Simulation summary

Calculations on Pt₃Au₆ZnHg₂ intermetallic in Cmm2 with r²SCAN yield a ΔHf of -0.04 eV atom⁻¹.

With DFT-LDA, we obtain for NiCu₄ intermetallic in I4/m (+2.4% biaxial strain in the (001) plane) a volume per atom of 11.0 Å^3/atom.

With r²SCAN, we obtain for CaLa₂Cu intermetallic in P4/mmm an electronic density of states near the Fermi level (within about 0.2 eV) of 1.014 states/eV per atom, a polarization-averaged intraband plasma energy of 3.180 eV, an ab-plane unscreened plasma frequency of 3.398 eV, a c-axis Drude plasma frequency of 2.690 eV, a direction-averaged resistivity scaling figure of merit (ρ0λ) of 20.00 10⁻¹⁶ Ω m² and a bulk resistivity × MFP, basal plane of 17.73 10⁻¹⁶ Ω m².

With r2SCAN+SOC, we obtain for Y₄Ir₂AgAuC₂ in I4/mmm a volume per atom of 19.3 Å^3/atom.

Calculations on Li5YO4 in C2/m with HSE yield a calculated direct gap Eg,dir of 3.309 eV.

Calculations on Si2Ge3C in Imm2 (at 10 GPa) with MS-B86bl (remark: doubtful: the cell isn't fully relaxed) yield an electronic density of states near the Fermi level (within about 0.2 eV) of 0.030 states/eV per atom.

Calculations on La₂OS₂ in Ibam with r²SCAN yield a ΔHf of -2.99 eV atom⁻¹.

Calculations on CaInGeH in P3m1 with HSE yield a calculated electronic band gap of 0.86 eV.

Calculations on MgSnAsP in I2₁2₁2₁ with HSE yield a calculated direct gap Eg,dir of 1.672 eV.

Calculations on KSrHgSb (potassium strontium mercury antimonide) in F4̄3m with DD-PBE0 yield a calculated electronic band gap of 1.18 eV.

With EAM (force field), we obtain for γ-CuTi-type TiAg a lowest ω_opt(Γ) (< 0 if imaginary) of 84.42 cm-1.

Calculations on Cd₂Mg₂SSe₃ in Amm2 with PET-MAD-S 1.6 (machine-learned potential) yield a ΔHf of -1.15 eV atom⁻¹.

Calculations on CdAlGaSe3Te in P1 (+1.5% biaxial strain in the (100) plane) with HSE yield a calculated direct gap Eg,dir of 2.473 eV.

Calculations on Pd8Te in I4/mmm (+2% uniaxial strain along [001], other dimensions held) with vdW-DF2 yield an electronic density of states near the Fermi level (within about 0.2 eV) of 1.047 states/eV per atom.

With TM, we obtain for HfNb₂N (hafnium niobium nitride) in P4/nmm a volume per atom of 14.9 Å^3/atom.

With HSE, we obtain for Al₂O₃ (aluminum oxide) in P6₃/mmc a ΔHf of -3.05 eV atom⁻¹. Experimentally, Al2O3 (phase not stated) has a formation enthalpy of -1676 kJ/mol, or -3.474 eV/atom (298.15 K).